First-principles data

crystal; space group; functional; net moment [μB per atom]
monoclinic PdRuCl6; C2/m; r²SCAN+rVV10; 0.00